| Compound | Space group | System | Functional | Result |
|---|---|---|---|---|
| BaCdSbF | P4/nmm | (100) surface, 4.6 Å film | HSE06@PBE | VBM depth below vacuum 3.83 eV |
| CdHgZnTe3 | Imm2 | (100)-oriented surface, t_film = 9.0 Å | HSE06@PBE | theoretical energy band gap 1.82 eV |
| Y2PF3 | Cmmm | C substituting for P, 1 in 4 | GGA-PBEsol | substitution energy 3.75 eV |
| Ga2AlPAs2 | P3m1 | Se_As (next to 4 Ga), 1 out of 8 | r²SCAN | theoretical largest gap near EF 1.364 eV; theoretical ε(lowest unoccupied) − ε(highest occupied) 0.000 eV |